1. Hf2PtNiSi2 [R3m], (11-20) surface, 10.4 Å film: r2SCAN+rVV10 valence band maximum below the vacuum level 4.19 eV